When the V_O-H_i associate in alpha-Al2O3 (charge state +1, C2 symmetry) is calculated with HSE06 at r2SCAN's lattice (remark: the H fills the vacancy), the mean H–Al distance (defect H to 2 Al neighbours) is 1.911 Å.